Relaxed structures from a DFT study of the As vacancy at the Ga core of the Frank partial of vacancy type in GaAs (F-43m)

They can include metastable forms and reference structures, such as a clean host or a free molecule. Learned potentials proposed many of the starting structures, and made any amorphous part.

The defect in the dipole's cell (As307Ga308, charge +1), relaxed in r2SCAN:
615
Lattice="21.3215 -21.2769 -1.8854 20.0624 21.2769 1.9412 0 0 16.0337" pbc="T T T"
As 23.963 -11.882 0.048
Ga 26.279 -11.041 0.027
As 26.267 -8.581 0.036
Ga 28.504 -7.59 0.018
As 33.002 -7.331 -0.034
Ga 7.862 -6.664 0.04
Ga 35.255 -6.199 0.024
Ga 23.996 -4.532 0.046
As 7.912 -4.192 0.028
As 35.307 -3.683 0.01
Ga 10.272 -3.633 -0.035
Ga 3.361 -2.972 0.026
As 3.512 -0.485 0.04
As 37.763 -0.355 0.049
As 19.125 -18.35 0.093
Ga 21.507 -17.59 0.093
As 21.588 -15.126 0.071
Ga 23.943 -14.346 0.057
Ga 16.938 -14.128 0.075
As 16.99 -11.659 0.069
Ga 19.337 -10.966 0.063
Ga 12.425 -10.427 0.076
As 19.364 -8.514 0.062
As 12.436 -7.97 0.088
Ga 21.688 -7.764 0.052
Ga 14.805 -7.404 0.058
As 21.697 -5.319 0.053
As 28.434 -5.159 0.072
As 14.835 -4.97 0.06
Ga 17.182 -4.335 0.065
Ga 30.627 -4.149 0.05
Ga 37.664 -2.85 0.06
As 24.154 -2.107 0.053
As 17.239 -1.915 0.084
Ga 26.473 -1.27 0.071
Ga 19.56 -1.184 0.056
Ga 12.694 -0.599 0.092
Ga 14.948 2.124 0.212
As 12.595 1.735 0.864
Ga 9.466 7.595 1.772
Ga 31.867 0.827 1.925
As 7.363 6.189 1.931
As 14.088 7.678 1.916
As 9.523 10.065 1.859
As 16.304 11.034 1.943
Ga 11.651 11.426 1.877
As 18.637 14.317 1.949
Ga 27.46 -14.293 2.029
As 27.47 -11.789 2.036
Ga 29.677 -10.613 2.004
As 29.749 -8.146 2.027
Ga 25.12 -7.785 2.046
Ga 31.878 -6.753 2.043
As 4.51 -3.857 2.028
Ga 6.896 -3.183 2.03
Ga 34.109 -2.912 2.021
Ga 22.986 -1.27 2.033
As 7.181 -0.666 2.02
As 34.125 -0.318 2.019
Ga 4.824 0.306 2.018
As 22.997 1.159 2.038
Ga 25.322 1.907 2.023
As 4.976 2.811 2.006
As 32.146 3.363 1.982
Ga 7.379 3.605 2.012
Ga 34.525 3.989 2.02
As 25.317 4.32 2.013
As 18.537 4.518 2.037
Ga 27.677 4.85 1.991
Ga 20.831 5.288 2.016
As 34.64 6.483 2.013
As 27.734 7.298 1.99
As 20.847 7.728 1.985
Ga 30.107 7.831 2.009
Ga 23.166 8.455 1.985
Ga 16.339 8.593 1.957
As 30.119 10.291 1.999
As 23.188 10.899 1.974
Ga 25.532 11.568 1.979
Ga 18.614 11.863 1.958
As 25.562 14.02 1.971
Ga 20.979 15.092 1.961
As 21.055 17.552 1.955
As 22.692 -18.419 2.101
Ga 17.942 -17.508 2.091
As 25.122 -15.156 2.064
As 18.06 -15.03 2.079
Ga 20.42 -14.296 2.074
As 20.467 -11.833 2.066
As 13.534 -11.368 2.069
Ga 22.802 -11.064 2.054
Ga 15.888 -10.742 2.071
As 22.815 -8.608 2.055
As 15.906 -8.288 2.072
As 8.953 -7.594 2.053
Ga 18.254 -7.639 2.066
Ga 11.301 -6.983 2.061
As 25.101 -5.341 2.055
As 18.275 -5.201 2.07
As 11.317 -4.497 2.067
Ga 20.591 -4.466 2.056
Ga 27.338 -4.382 2.109
As 31.882 -4.207 2.102
Ga 13.724 -4.123 2.065
As 20.672 -2.03 2.055
As 27.637 -1.986 2.141
As 13.693 -1.727 2.071
Ga 16.069 -1.076 2.072
Ga 38.983 0.447 2.053
As 16.25 1.317 2.087
Ga 18.522 2.087 2.053
Ga 13.989 5.281 2.122
As 11.564 4.763 2.534
As 12.741 1.5 3.382
As 10.845 6.907 3.65
Ga 29.463 -1.708 3.93
Ga 12.883 8.323 3.885
As 12.865 10.767 3.891
Ga 15.121 11.795 3.937
As 15.128 14.271 3.918
Ga 17.461 15.128 3.946
As 17.523 17.594 3.949
As 19.995 20.865 3.949
Ga 26.265 -11.054 4.042
As 26.264 -8.597 4.046
As 12.434 -7.964 4.042
Ga 28.497 -7.603 4.031
As 33.069 -7.447 4.036
Ga 35.281 -6.253 4.049
As 35.291 -3.734 4.042
Ga 3.363 -2.978 4.025
Ga 19.532 -1.175 4.042
As 3.517 -0.491 3.998
As 37.729 -0.362 4.049
Ga 1.181 0.384 3.994
As 30.549 0.441 4.001
Ga 35.376 0.5 4.034
Ga 21.861 2.002 4.038
Ga 15.036 2.119 4.024
As 8.558 2.608 4.04
As 35.623 3.027 4.028
Ga 3.757 3.642 3.993
As 28.734 4.053 4.037
As 21.916 4.436 4.028
Ga 31.127 4.391 4.012
Ga 24.232 5.163 4.027
Ga 17.434 5.346 4.041
As 31.209 6.869 4.005
Ga 33.567 7.444 4.017
As 24.274 7.595 3.992
As 17.437 7.78 3.981
Ga 26.622 8.227 3.974
Ga 19.738 8.576 3.991
As 26.644 10.668 3.979
As 19.748 11.024 3.969
Ga 29.016 11.219 3.999
Ga 22.077 11.778 3.976
As 22.121 14.235 3.967
Ga 24.475 14.944 3.977
Ga 19.888 18.388 3.957
As 19.114 -18.358 4.099
Ga 21.5 -17.598 4.103
As 21.58 -15.135 4.082
Ga 23.935 -14.357 4.071
Ga 16.937 -14.133 4.08
As 23.953 -11.893 4.06
As 16.987 -11.666 4.073
Ga 19.333 -10.974 4.071
Ga 12.429 -10.422 4.057
As 19.355 -8.523 4.07
Ga 21.677 -7.778 4.06
Ga 14.8 -7.391 4.081
Ga 7.854 -6.658 4.055
As 21.671 -5.336 4.064
As 28.485 -5.214 4.058
As 14.82 -4.951 4.091
Ga 23.966 -4.557 4.057
Ga 17.171 -4.335 4.073
As 7.899 -4.183 4.06
Ga 30.518 -3.86 4.094
Ga 37.654 -2.857 4.059
As 24.015 -2.13 4.077
As 17.219 -1.914 4.06
Ga 26.285 -1.301 4.05
Ga 12.701 -0.788 4.131
Ga 8.252 0.102 4.144
As 26.382 1.093 4.053
As 19.554 1.256 4.085
As 15.167 4.515 4.082
Ga 10.264 -3.658 4.173
Ga 11.027 3.1 4.246
As 10.351 -1.238 4.812
Ga 28.614 1.751 4.787
Ga 9.556 7.332 5.778
As 9.595 9.883 5.82
As 7.351 6.143 5.894
As 13.981 7.556 5.924
As 16.272 10.989 5.949
Ga 11.676 11.33 5.915
Ga 27.495 -14.32 6.042
As 27.485 -11.814 6.031
Ga 29.713 -10.679 5.95
As 29.77 -8.205 5.998
Ga 25.127 -7.775 6.047
Ga 31.876 -6.779 6.035
Ga 27.377 -4.376 6.039
As 31.899 -4.264 6.044
As 4.476 -3.873 6.038
As 27.708 -1.957 6.039
As 34.143 -0.352 6.045
Ga 4.676 0.326 6.026
Ga 31.927 0.812 6.034
As 22.928 1.156 6.047
Ga 25.219 1.886 6.031
As 4.961 2.81 5.995
As 32.155 3.355 6.025
Ga 7.381 3.592 6.013
Ga 34.524 3.984 6.031
As 25.338 4.316 6.021
Ga 27.678 5.006 6.018
Ga 20.815 5.278 6.037
As 34.642 6.477 6.023
As 27.715 7.41 6.005
As 20.857 7.72 5.994
Ga 30.116 7.819 6.01
Ga 16.246 8.526 5.971
Ga 23.174 8.456 5.996
As 30.127 10.286 6.003
As 23.188 10.899 5.984
Ga 25.536 11.55 5.99
Ga 18.589 11.838 5.967
As 25.561 14.008 5.985
As 18.622 14.298 5.955
Ga 20.969 15.081 5.966
As 21.055 17.543 5.96
As 22.703 -18.419 6.108
Ga 17.94 -17.508 6.099
As 25.14 -15.16 6.07
As 18.057 -15.029 6.087
Ga 20.417 -14.295 6.083
As 20.466 -11.832 6.075
As 13.522 -11.349 6.074
Ga 22.801 -11.061 6.063
Ga 15.885 -10.758 6.077
As 22.819 -8.604 6.062
As 15.901 -8.31 6.075
As 8.967 -7.602 6.055
Ga 18.246 -7.649 6.073
Ga 11.351 -7.113 6.074
As 25.122 -5.328 6.051
As 18.256 -5.213 6.077
As 11.402 -4.683 6.081
Ga 20.568 -4.475 6.063
Ga 13.735 -4.02 6.098
Ga 6.838 -3.183 6.061
Ga 34.093 -2.945 6.051
As 20.59 -2.041 6.066
As 13.846 -1.574 6.139
Ga 22.887 -1.27 6.051
Ga 16.193 -1.034 6.087
As 6.931 -0.651 6.08
Ga 38.975 0.438 6.056
As 16.048 1.372 6.133
Ga 18.386 2.103 6.078
As 18.507 4.531 6.068
Ga 13.892 5.101 6.064
As 12.109 3.45 6.38
As 10.381 -1.203 7.342
Ga 28.616 1.752 7.27
As 10.702 6.876 7.84
Ga 12.823 8.221 7.932
As 12.864 10.685 7.931
As 15.139 14.247 7.947
Ga 26.279 -11.053 8.037
As 26.273 -8.598 8.042
Ga 28.521 -7.635 8.008
As 33.064 -7.434 8.047
As 28.496 -5.236 8.009
Ga 23.962 -4.554 8.042
As 7.913 -4.193 8.045
Ga 30.52 -3.865 7.998
Ga 10.274 -3.634 7.983
Ga 3.363 -2.973 8.041
As 24.016 -2.126 8.026
Ga 26.285 -1.296 8.02
Ga 8.337 0.197 7.961
Ga 1.179 0.384 8.029
As 26.385 1.1 8.012
As 8.592 2.817 8.042
As 35.623 3.024 8.037
Ga 3.776 3.64 8
As 28.734 4.059 8.005
As 21.925 4.435 8.04
Ga 31.129 4.392 8.034
Ga 24.238 5.162 8.016
As 31.207 6.87 8.021
Ga 33.564 7.456 8.02
As 24.273 7.595 8.009
As 17.44 7.783 7.977
Ga 26.621 8.224 8.032
Ga 19.741 8.574 7.987
As 26.64 10.665 8.008
As 19.744 11.021 7.975
Ga 29.011 11.215 8.002
Ga 15.109 11.765 7.952
Ga 22.073 11.773 7.985
As 22.108 14.227 7.975
Ga 24.46 14.932 7.983
Ga 17.465 15.121 7.959
As 17.516 17.591 7.951
Ga 19.89 18.39 7.96
As 20.011 20.868 7.952
As 19.124 -18.351 8.1
Ga 21.506 -17.592 8.104
As 21.587 -15.129 8.085
Ga 23.942 -14.351 8.071
Ga 16.938 -14.132 8.091
As 23.962 -11.889 8.062
As 16.986 -11.663 8.085
Ga 19.333 -10.972 8.078
Ga 12.426 -10.43 8.09
As 19.353 -8.522 8.077
As 12.433 -7.972 8.104
Ga 21.675 -7.775 8.063
Ga 14.803 -7.408 8.075
Ga 7.862 -6.665 8.055
Ga 35.279 -6.252 8.067
As 21.668 -5.333 8.064
As 14.829 -4.973 8.078
Ga 17.175 -4.337 8.086
As 35.291 -3.733 8.067
Ga 37.655 -2.858 8.068
As 17.219 -1.916 8.112
Ga 29.463 -1.708 8.138
Ga 19.533 -1.18 8.095
Ga 12.697 -0.602 8.111
As 3.512 -0.487 8.053
As 37.731 -0.364 8.062
As 30.549 0.442 8.066
Ga 35.377 0.498 8.057
As 19.561 1.251 8.055
Ga 21.866 2 8.059
As 15.102 4.54 8.115
Ga 17.386 5.352 8.076
Ga 14.948 2.13 8.232
Ga 10.73 4.366 8.16
As 12.596 1.732 8.884
Ga 9.468 7.575 9.803
Ga 27.337 -4.38 9.947
As 27.638 -1.982 9.927
As 14.08 7.685 9.947
As 9.527 10.036 9.893
Ga 11.674 11.351 9.929
Ga 27.459 -14.294 10.046
Ga 29.675 -10.612 10.029
As 29.748 -8.144 10.042
Ga 25.121 -7.782 10.04
Ga 31.878 -6.754 10.047
As 25.102 -5.338 10.041
As 31.882 -4.206 9.995
As 4.511 -3.855 10.044
Ga 6.896 -3.183 10.047
As 7.181 -0.667 10.037
Ga 4.823 0.305 10.033
Ga 25.325 1.906 10.043
As 4.976 2.808 10.022
Ga 7.379 3.6 10.029
Ga 34.526 3.987 10.039
As 25.318 4.321 10.036
Ga 20.829 5.29 10.042
As 7.362 6.18 9.951
As 34.639 6.481 10.024
As 27.733 7.299 10.023
As 20.845 7.729 10.006
Ga 30.108 7.828 10.014
Ga 23.165 8.456 10.01
Ga 16.334 8.594 9.978
As 30.118 10.29 10.009
As 23.187 10.9 9.994
As 16.298 11.035 9.968
Ga 25.531 11.568 10.003
Ga 18.61 11.861 9.977
As 25.562 14.02 9.991
As 18.633 14.315 9.971
Ga 20.976 15.09 9.979
As 21.057 17.549 9.968
As 22.691 -18.417 10.115
Ga 17.967 -17.49 10.103
As 25.122 -15.155 10.079
As 18.073 -15.015 10.094
Ga 20.431 -14.287 10.09
As 20.473 -11.826 10.082
As 27.469 -11.789 10.052
As 13.539 -11.359 10.085
Ga 22.806 -11.059 10.067
Ga 15.894 -10.736 10.088
As 22.816 -8.604 10.064
As 15.908 -8.283 10.09
As 8.953 -7.593 10.068
Ga 18.257 -7.636 10.083
Ga 11.302 -6.984 10.079
As 18.275 -5.199 10.089
As 11.317 -4.497 10.085
Ga 20.592 -4.464 10.077
Ga 13.725 -4.125 10.085
Ga 34.11 -2.912 10.084
As 20.673 -2.029 10.081
As 13.693 -1.727 10.095
Ga 22.987 -1.27 10.071
Ga 16.069 -1.075 10.105
As 34.125 -0.318 10.071
Ga 38.982 0.446 10.06
Ga 31.867 0.827 10.142
As 22.999 1.16 10.059
As 16.25 1.32 10.109
Ga 18.522 2.088 10.081
As 32.147 3.364 10.068
As 18.535 4.519 10.059
Ga 27.68 4.849 10.052
Ga 13.989 5.287 10.146
As 11.567 4.759 10.557
As 12.741 1.499 11.403
As 10.846 6.901 11.681
Ga 12.883 8.319 11.932
Ga 28.478 -7.554 12.022
As 28.421 -5.13 11.996
Ga 30.627 -4.152 12.044
Ga 3.361 -2.975 12.041
As 24.155 -2.107 12.05
Ga 26.476 -1.279 12.008
As 3.517 -0.49 12.012
Ga 1.182 0.386 12.007
Ga 35.437 0.548 12.049
As 26.446 1.106 12.048
Ga 15.035 2.121 12.044
As 35.655 3.064 12.037
Ga 3.756 3.642 12.008
Ga 31.145 4.456 12.043
As 31.209 6.913 12.024
Ga 33.579 7.454 12.031
As 24.278 7.588 12.013
As 17.436 7.782 12.001
Ga 26.628 8.218 12.008
Ga 19.737 8.578 12.011
As 26.645 10.662 12.002
As 12.866 10.762 11.959
As 19.747 11.026 11.988
Ga 29.015 11.22 12.013
Ga 15.121 11.793 11.972
Ga 22.077 11.78 11.996
As 22.121 14.236 11.985
As 15.129 14.27 11.976
Ga 24.475 14.946 11.995
Ga 17.461 15.128 11.973
As 17.523 17.593 11.957
Ga 19.888 18.388 11.966
As 19.994 20.865 11.957
As 19.126 -18.346 12.116
Ga 21.508 -17.592 12.12
As 21.587 -15.127 12.099
Ga 23.94 -14.349 12.087
Ga 16.963 -14.106 12.097
As 23.955 -11.883 12.075
As 17.003 -11.643 12.091
Ga 19.349 -10.956 12.087
Ga 26.266 -11.04 12.052
Ga 12.431 -10.42 12.075
As 26.258 -8.576 12.051
As 19.371 -8.507 12.086
As 12.437 -7.961 12.061
Ga 21.694 -7.761 12.072
Ga 14.804 -7.387 12.101
As 33.009 -7.351 12.113
Ga 7.855 -6.659 12.073
Ga 35.257 -6.204 12.09
As 21.702 -5.317 12.076
As 14.826 -4.947 12.111
Ga 24 -4.532 12.056
Ga 17.178 -4.332 12.095
As 7.898 -4.184 12.077
As 35.306 -3.685 12.1
Ga 37.663 -2.85 12.067
As 17.239 -1.911 12.087
Ga 19.561 -1.178 12.081
As 37.761 -0.355 12.062
As 19.566 1.254 12.109
Ga 21.876 1.995 12.067
As 8.556 2.607 12.06
As 28.78 3.974 12.055
As 21.921 4.432 12.051
As 15.165 4.517 12.104
Ga 24.238 5.153 12.055
Ga 17.432 5.349 12.061
Ga 10.264 -3.658 12.192
Ga 12.699 -0.789 12.152
Ga 8.249 0.102 12.161
As 30.624 0.168 12.215
Ga 11.025 3.096 12.266
As 10.349 -1.238 12.829
Ga 28.717 1.64 12.808
Ga 9.551 7.349 13.804
As 7.349 6.15 13.915
As 9.59 9.912 13.853
As 27.476 -11.798 14.048
Ga 29.687 -10.634 13.966
As 29.725 -8.136 14.016
Ga 31.702 -6.528 14.043
Ga 4.674 0.328 14.043
Ga 25.271 1.852 14.047
As 4.958 2.813 14.013
As 32.21 3.487 14.043
Ga 7.378 3.597 14.031
Ga 34.583 4.036 14.049
As 25.359 4.289 14.037
Ga 27.714 4.935 14.035
As 34.671 6.518 14.041
As 27.725 7.358 14.023
As 13.988 7.549 13.956
As 20.859 7.72 14.01
Ga 30.109 7.843 14.028
Ga 16.25 8.527 13.994
Ga 23.176 8.454 14.013
As 30.124 10.302 14.021
As 23.19 10.898 14
As 16.278 10.989 13.976
Ga 11.654 11.397 13.963
Ga 25.537 11.552 14.008
Ga 18.591 11.841 13.987
As 25.561 14.009 14.002
As 18.626 14.302 13.977
Ga 20.971 15.085 13.984
As 21.053 17.547 13.974
As 22.703 -18.415 14.129
Ga 17.965 -17.488 14.121
As 25.139 -15.154 14.089
As 18.071 -15.013 14.106
Ga 20.427 -14.284 14.101
Ga 27.491 -14.31 14.059
As 20.473 -11.823 14.093
As 13.531 -11.337 14.094
Ga 22.805 -11.054 14.081
Ga 15.893 -10.746 14.096
As 22.82 -8.598 14.079
As 15.913 -8.299 14.093
Ga 25.124 -7.776 14.064
As 8.967 -7.6 14.075
Ga 18.259 -7.638 14.091
Ga 11.351 -7.112 14.092
As 25.115 -5.332 14.069
As 18.28 -5.202 14.094
As 11.403 -4.682 14.099
Ga 20.597 -4.467 14.081
Ga 27.364 -4.404 14.058
Ga 13.736 -4.018 14.117
As 4.473 -3.87 14.054
Ga 31.838 -3.695 14.066
Ga 6.836 -3.183 14.078
Ga 34.084 -2.758 14.067
As 20.684 -2.035 14.084
As 27.632 -2.003 14.059
Ga 30.116 -1.667 14.053
Ga 23.019 -1.287 14.069
Ga 16.196 -1.034 14.103
As 6.929 -0.65 14.097
As 34.236 -0.211 14.062
Ga 38.997 0.45 14.072
Ga 32.038 1.004 14.051
As 22.971 1.141 14.063
As 16.052 1.371 14.149
Ga 18.39 2.102 14.094
As 18.508 4.53 14.084
Ga 13.892 5.096 14.089
Ga 20.815 5.277 14.054
As 13.848 -1.573 14.157
As 12.106 3.449 14.399
Ga 28.714 1.643 15.286
As 10.378 -1.203 15.358
As 30.62 0.169 15.886
As 10.704 6.882 15.855
Ga 12.82 8.236 15.949
As 12.861 10.706 15.947
Ga 8.335 0.198 15.977
Ga 3.776 3.644 16.018
As 28.779 3.979 16.022
As 21.93 4.428 16.05
Ga 31.144 4.459 16.039
Ga 24.244 5.15 16.021
As 31.21 6.916 16.038
Ga 33.574 7.471 16.042
As 24.277 7.585 16.02
As 17.446 7.781 15.994
Ga 26.626 8.215 16.033
Ga 19.744 8.575 16.003
As 26.642 10.658 16.019
As 19.749 11.022 15.992
Ga 29.009 11.217 16.024
Ga 15.108 11.78 15.969
Ga 22.076 11.775 16
As 22.111 14.23 15.992
As 15.134 14.262 15.964
Ga 24.461 14.936 15.999
Ga 17.463 15.132 15.976
As 17.519 17.602 15.969
Ga 19.891 18.392 15.977
As 20.023 20.87 15.969
Ga 1.18 0.388 16.05
Ga 35.438 0.547 16.075
As 26.443 1.111 16.05
As 19.572 1.248 16.064
Ga 21.88 1.992 16.063
As 8.59 2.819 16.058
As 35.655 3.062 16.063
As 15.106 4.531 16.131
Ga 17.387 5.35 16.092
Ga 10.726 4.369 16.174
